Computed values

* tetragonal Mg2ZnHgS4 (No. 111): PBEsol lowest optical phonon at the zone centre (negative if imaginary) 43.39 cm⁻¹, mean electronic relative permittivity 5.724, long-wavelength refractive index (mean over directions) 2.392